First-principles data

We ran DFT-r2SCAN on Re replacing Al at the peak of the γ-surface path for a 1/6[11-2] displacement on (111) in aluminum (Al) (space group Fm-3m, #225) and found that its dNN(Re), site closest to fault plane is 2.712 Å, its shortest bond length of Re in the bulk-like region away from the fault is 2.743 Å and its ΔV_rel at a site remote from the fault plane is -6.0 Å³.